amorphous phase of In-Ga-Zn-O with 4:2:3 cation stoichiometry, O atom (bonded to 1 In, 1 Ga and 2 Zn; 2.97 Å from the defect) at an O vacancy (charge 0; the missing O was bonded to 1 In, 1 Ga and 1 Zn; nearest metals Ga at 1.7 Å, Zn at 1.9 Å, In at 2.4 Å, Zn at 3.0 Å and Zn at 3.5 Å)
functional: LAK on r2SCAN geometries
remark: such values missed their lab check; a learned potential made the glass
C_Q(¹⁷O): 2.69 MHz

amorphous In-Ga-Zn oxide (In:Ga:Zn = 1:4:1), Ga atom (neighbours O at 1.84, 1.86 and 1.89 Å; H at 1.59 Å; nearest metal Ga at 3.06 Å; 1.59 Å from the defect) at an O vacancy holding one H (charge -1; as H on metal; the missing O was bonded to 1 In and 3 Ga; nearest metals Ga at 1.8 Å, Ga at 2.0 Å, In at 2.5 Å, Ga at 2.5 Å and Ga at 3.1 Å)
functional: r2SCAN ΔSCF
remark: not checked against measurements; a learned potential made the glass; metals trap two of the electrons, and in HSE06 such forms are almost never as stable as charge +1; without the cell's charged background, about 0.2 eV higher per unit of positive charge
Ga 2p core-level binding energy shift relative to the Ga average in the defect-free film: -0.11 eV

amorphous InZnO_x (In/Zn = 1/3), O atom (bonded to 1 In and 3 Zn at 1.98 to 2.16 Å), quenched, defect-free, sample ID 5
functional: HSE06 on r2SCAN geometries
remark: such values missed their lab check; a learned potential made the glass
C_Q(¹⁷O): -2.09 MHz

interstitial F near the interface of amorphous Al2O3 on amorphous InGaZn4O7, 0.3 Å into the amorphous Al2O3 from interface 1, bonded to 2 Al at charge +3, bonded to 1 Al + 1 Zn at charge -1, Fermi level at the VBM of amorphous InGaZn4O7, against F2 molecules
functional: HISS
remark: one site in one model; not checked against measurements
ΔEf, charge state 0: -0.40 eV
ΔEf, charge state -1: 0.88 eV

reaction SiH3Cl* → SiH2Cl* + H* on Si-terminated tetragonal MoSi2(112) precovered with 3.6 (Cp) per nm², slab cell with a surface area of 1.65 nm²
functional: harmonic transition-state theory on r2SCAN+rVV10//rev-vdW-DF2
remark: the same calculation in rev-vdW-DF2 missed its lab check on clean surfaces' barriers; the layer rearranges into a higher form than its reference, and a lower one may exist; the search may have missed a lower arrangement of the layer
log10 k_fwd (s⁻¹) at 200 °C: 3.7
log10 k_fwd (s⁻¹) at 300 °C: 5.1
log10 k_fwd (s⁻¹) at 400 °C: 6.0
log10 of the reverse rate constant in s⁻¹ at 300 °C, per site at unit coverages: 5.4
log10 of the reactive sticking coefficient at 300 °C, neglecting site blocking by the layer: -8.1

amorphous InGaO_x (In/Ga = 1/1), O atom (bonded to 1 In and 2 Ga at 1.89 to 2.10 Å), quenched, defect-free, sample ID 6
functional: r2SCAN
remark: such values missed their lab check; a learned potential made the glass
C_Q(¹⁷O): 5.94 MHz
η (EFG): 0.71

amorphous In-Ga oxide (In:Ga = 1:5), O atom (bonded to 2 In and 1 Ga; 3.97 Å from the defect) at an O vacancy holding one H (charge -1; as H on metal; the missing O was bonded to 1 In and 2 Ga; nearest metals In at 1.9 Å, Ga at 2.0 Å, Ga at 2.8 Å, Ga at 3.5 Å and Ga at 3.6 Å)
functional: LAK on r2SCAN geometries
remark: such values missed their lab check; a learned potential made the glass; it may ionize in a larger cell; metals trap two of the electrons, and in HSE06 such forms are almost never as stable as charge +1
C_Q(¹⁷O): 5.31 MHz

SiH2I2(ads) → SiH2I(ads) + I(ads) on Si-terminated IrSi(011), axes b < a < c, at an Si precoverage of 7.6 nm⁻², slab cell with a surface area of 1.57 nm²
functional: harmonic transition-state theory on optB88-vdW//rev-vdW-DF2
remark: the same calculation in rev-vdW-DF2 missed its lab check on clean surfaces' barriers; the surface itself rearranges; DFT didn't follow the whole path
log10 of the reverse rate constant in s⁻¹ at 300 °C, per site at unit coverages: 1.7

OsAl (Pm-3m), vacancy-assisted Ga migration, on the Al sublattice, in a pair with one Al vacancy
functional: r2SCAN
remark: not checked against measurements; in the lowest pair an atom of Os has filled the Al vacancy and left its own site empty
vacancy–solute binding energy, positive for attraction: 0.21 eV

amorphous Al2O3/bixbyite In2O3(001) heterostructure containing a near-interface C_O center with extra H, distance from interface 1 into the amorphous Al2O3: 0.4 Å
functional: HSE06
remark: one site in one model; includes a wider rearrangement of the stack; the passivant doesn't stay bonded at the defect; an unsure charge correction; not checked against measurements
binding energy (positive if bound) relative to interstitial H 7.3 Å into the bixbyite In2O3 (Fermi level at the CBM of bixbyite In2O3): 0.73 eV

bare Al(111) surface, band of the umbrella of CH3 bonded to Si (3 modes per cell) at the reacting site before the step SiMe3* → SiMe2* + Me* (earlier: SiMe3(NMe2) dissociates at its bond to NMe2), 1.1 nm² per periodic cell
functional: PBEsol
remark: such values missed their lab check in r2SCAN+rVV10
ω_harm (intensity-weighted mean): 1190 1/cm

CH3CH2OH* → CH3CHOH* + H* on Mo(110) precovered with 2.7 CH2CHCH2/nm², slab cell with a surface area of 1.12 nm²
functional: harmonic transition-state theory on rev-vdW-DF2
remark: this method missed its lab check on clean surfaces' barriers
log10 k_fwd (s⁻¹) at 200 °C: 7.1
log10 k_fwd (s⁻¹) at 300 °C: 8.1
log10 k_fwd (s⁻¹) at 400 °C: 8.8
log10 of the reverse rate constant in s⁻¹ at 300 °C, per site at unit coverages: 4.6

a single Sb adatom on bare InP(110)
functional: transition-state theory on r2SCAN+rVV10
remark: this method missed its lab check on barriers; a lower route may have been missed
per-path rate constant for hopping in the lowest-barrier direction at 25 °C: 90000 s⁻¹
per-path rate constant for hopping in the lowest-barrier direction at 100 °C: 2.7e+06 s⁻¹
per-path rate constant for hopping in the lowest-barrier direction at 250 °C: 1.3e+08 s⁻¹
per-path rate constant for hopping in the lowest-barrier direction at 400 °C: 1.1e+09 s⁻¹

reaction CCHCHCHCCHCHC* + O* → CCHCHCCCHCHC* + OH* on the Pt(111) surface
functional: harmonic transition-state theory on r2SCAN+rVV10//rev-vdW-DF2
remark: the same calculation in rev-vdW-DF2 missed its lab check on barriers
log10 of the site-normalized forward rate constant in s⁻¹ at unit coverages, 200 °C: -0.2
log10 of the site-normalized forward rate constant in s⁻¹ at unit coverages, 300 °C: 2.1
log10 of the site-normalized forward rate constant in s⁻¹ at unit coverages, 400 °C: 3.7
log10 of the reverse rate constant in s⁻¹ at 300 °C, per site at unit coverages: 3.3

Ge-I, interstitial vanadium atom, at the measured lattice, charge +2, spin 3/2, about Td symmetry, nucleus: Ge with 4 Ge at 2.44 Å, 5.02 Å from the atom with the most spin, mean of 4 alike
functional: DD-PBE0 on HSE06 geometries
remark: the isotropic part lacks core polarization
⁷³Ge isotropic HF parameter a: -4.18 MHz
uniaxial part (A∥ − A_iso)/2 of the Ge-73 hyperfine tensor: -0.25 MHz

amorphous In-Ga oxide (In:Ga = 1:2), O atom (neighbours Ga at 1.82 Å (which has 4 O), Ga at 2.07 Å (6 O), In at 2.12 Å (6 O)), defect-free, quenched sample 2, 1 eV broadening, energy scale calibrated to ZnO's measured peak
functional: r2SCAN with half a core hole
remark: not checked against measurements; a learned potential made the glass
O K-edge XAS peak cross-section (1st of 3 peaks): 0.77 Mb
σ_peak (O K-edge, 2nd of 3 peaks): 1.04 Mb
O K-edge XANES peak cross-section (peak 3 of 3): 1.09 Mb

fluorinated rutile GeO2(110) (5.6 nm⁻² terminal F, 5.6 nm⁻² bridging F), etch step *GeF2 + *O + HF(g) + HF(g) → *GeF2-F + *O-H + HF(g) (HF splitting its H-F bond over GeF2 and O, with a second HF as the proton's relay), r(Ge–O) 1.84, 1.84, 1.86 and 1.86 Å, r(Ge–F) 1.92 and 1.92 Å in the initial state, 1.07 nm² cell
functional: HSE06-D3(BJ)//r2SCAN+rVV10
remark: not checked against measurements; sensitive to the slab's thickness
total binding energy of the two coadsorbed reactants relative to the free molecules and surface (negative if bound): -0.65 eV

hydroxylated m-HfO2(001) surface at a bridging OH coverage of 7.6 nm⁻², band of the antisymmetric Hf-O stretch of OH bonded to two Hf (mixed with the symmetric Hf-O stretch of OH bonded to two Hf; Hf-O stretch of OH bonded to two Hf; 2 modes per cell) at the reacting site after the step O-H* + O-HfCl3* → (O)2HfCl2* + HCl (earlier: HfCl4 binds at O-H and loses Cl as HCl; one surface proton had also moved), 1.1 nm² per periodic cell
functional: r2SCAN+rVV10
remark: the product may have lower forms
average length of the bonds undergoing the stretching vibration: 2.137 angstrom
axial component of the bond's Cartesian interatomic force constant: 5.6 eV/Å²

AlAs (F-43m), C substituting for As at the As core of a 90° Shockley partial, Burgers vector 1/6⟨112⟩, line along ⟨110⟩, glide plane (111), core structure: glide set, with the double-period reconstruction, one defect per 16.1 Å of line
functional: r2SCAN
remark: this method missed its lab check in Si; includes the potential of a charged line, which depends on the cell
dislocation binding energy of the defect with charge -1, positive if attractive: 0.98 eV

hydroxylated α-Al2O3(0001), with 15.3 bridging OH per nm², C atom (in C10H24N3W; bonded to N and 3 C; one of 2 alike) of the adsorbed product of the step O-H* + W(NtBu)2(NMe2)2 → O-W(NtBu)2(NMe2)* + HNMe2, coverage 0.73 per nm²
functional: HSE06 ΔSCF on r2SCAN+rVV10 geometries
remark: not checked against measurements; the product may have lower forms
core-level C 1s binding-energy shift (relative to C bonded to N and 3 C in gaseous W(NtBu)2(NMe2)2): -1.32 eV

Cl transfer to the surface (AlCl3* → AlCl2* + Cl*) on the Al-terminated Al3Ta(110) slab with a preadsorbed Br layer of 7.2 atoms nm⁻², slab cell with a surface area of 1.4 nm²
functional: RPBE//rev-vdW-DF2
remark: the surface itself rearranges; the layer has a lower arrangement that the search missed; may include a further rebuilding of the surface; the reactant is unbound in this method, so this means little
barrier height from the adsorbed reactant to the transition state: 0.76 eV

pristine Au(111), ordered monolayer of the sulfonic acid C4H10O3S (R-SO3H → RSO3* + ½ H2, R = butyl), molecules packed at 4.58 per nm², 1 to a cell
functional: rev-vdW-DF2
remark: this kind of calculation missed its lab check; such changes were mostly too negative; without the herringbone reconstruction
Φ_coated − Φ_uncoated: -1.65 eV

Si2N2O (Cmc21), C migration by the interstitial mechanism, path: the lowest for long-range travel along one line, charge -2
functional: HSE06
remark: not checked against measurements
migration barrier Em: 2.35 eV

Al(CH3)3F adsorbed on Al/Ru-terminated RuAl(110)
functional: r2SCAN+rVV10//rev-vdW-DF2
remark: the same calculation in rev-vdW-DF2 missed its lab check; a bond is so stretched that an adsorbate may be little more than its pieces; some starts fell apart, so it may be short-lived; the slab's lower magnetic state isn't used
formation energy relative to Al(s), CH4(g), HF(g) and H2(g): -0.75 eV

solution-phase hydrolysis, assisted by acetic acid, of the Si-N bond of Si(OH)3-N(SiH3)2 as a cluster model of silicon nitride, 1 M etchant, 3 more waters treated explicitly, associative channel
functional: ωB97M-V/C-PCM//B3LYP-D4
remark: this method missed its lab check
Gibbs free energy of the reactant complex relative to the separated reactants at 25 °C: 12.3 kJ mol⁻¹
ΔG‡(TS1) vs. separated reactants (Si–O formation, 25 °C): 82.9 kJ mol⁻¹
ΔG of the adduct intermediate with respect to the separate reactants at 25 °C: 56.5 kJ mol⁻¹
ΔG of the product complex vs. separated reactants (25 °C): -7.1 kJ mol⁻¹

amorphous SiBCN with 8 at.% H (Si28B24N54C8H10 model), reaction B-C + HBr → B-Br + H-C of one molecule with one B-C bond, at one 1.63 Å bond picked for a low transition state, with the attacked B bonded to 2 N and 1 C, and the leaving C to 3 B and 1 Si at angles of 99°, 117° and 120° to the bond, in the product
functional: r2SCAN+rVV10
remark: the glass is a bond-switching model; the molecule splits at another bond first
B···C separation of the attacked centre and the leaving atom: 2.87 angstrom
distance between the attacked B and the Br of the molecule: 1.97 angstrom
separation between the incoming molecule's Br and the transferred H: 2.84 angstrom
internuclear distance r from the migrating H to the leaving-group C: 1.10 angstrom

Si3Ge (P-4m2) with a substitutional Bi concentration of 1.9×10²⁰/cm³ (1.56% of Ge lattice sites), ordered alloy host at its undoped r2SCAN lattice constants, with a periodic neutral impurity array
functional: r2SCAN
remark: not checked against measurements
spin-orbit correction to the Fermi energy measured from the conduction band minimum of the undoped host with rigid bands at the same electron density: 0.000 eV

interstitial B in the subsurface of Si/Ti-terminated Ti5Si3(0001), areal boron concentration 2.1 nm⁻², lowest-energy configuration with the atom in the first 2.15 Å below the surface
functional: rev-vdW-DF2
Δr_max (host atoms): 0.09 angstrom
energy penalty for host lattice deformation: 0.08 eV

α-cristobalite SiO2 (101) with silanol number αOH = 4.9 nm⁻² (single silanols), O atom (in C4H10InO3; bonded to O and In; accepting an H bond from O) of the adsorbed product of the step O-InEt2* + O3 → O-InEt(OOOEt)* (earlier: InEt3 binds at O-H and loses Et as C2H6), adsorbed at an areal density of 0.61/nm²
functional: r2SCAN+rVV10
remark: the product may have lower forms
r(O-O): 1.43 angstrom
O-In bond distance: 2.10 angstrom
H-to-acceptor distance in the hydrogen bond received from oxygen: 1.69 angstrom
height z (z = 0 at the top heavy atom of the adsorbate-free surface): 1.2 angstrom

gas-phase dissociation SiEt3Cl → SiEt2Cl + C2H5
functional: CCSD(T)//ωB97X-D3(BJ)
remark: not checked against measurements
BDE(0 K): 3.82 eV

wurtzite GaN, missing Ga atom complexed with Be incorporated on the Ga sublattice (VGa–BeGa), charge -2, spin 1, about C1 symmetry, nucleus: Ga with 4 N at 1.92 to 1.95 Å, 3.94 Å from the atom with the most spin
functional: DD-PBE0 on HSE06 geometries
remark: the isotropic part lacks core polarization
isotropic hyperfine parameter a(⁶⁹Ga): -46.7 MHz
anisotropic part (A∥ − a_iso)/2 of the ⁶⁹Ga hyperfine interaction: 1.61 MHz

reaction Ir(MeCp)(chd)* → Ir(chd)* + (MeCp)* on Ir(211) precovered with 7.7 CO per nm², 1.82 nm² cell, chd: 1,3-cyclohexadiene
functional: RPBE//rev-vdW-DF2
remark: it binds differently on the clean surface
transition-state energy relative to that on the clean surface, both referenced to the gas phase: 4.88 eV